First-principles data

low-density amorphous structure of InGaZnO4 at 4.75 grams per cubic centimetre, O atom (bonded to 2 In, 1 Ga and 1 Zn; 1.93 Å from the defect) at interstitial H (charge -1; as a hydroxyl; nearest metals Zn at 2.3 Å, In at 2.6 Å, In at 2.7 Å, In at 2.8 Å and Ga at 2.9 Å) by r²SCAN (remark: such values missed their lab check; a learned potential made the glass; metals trap two of the electrons, and in HSE06 such forms are almost never as stable as charge +1; includes a lasting rearrangement of the glass) → quadrupole coupling C_Q of ¹⁷O 2.64 MHz, field-gradient asymmetry η 0.70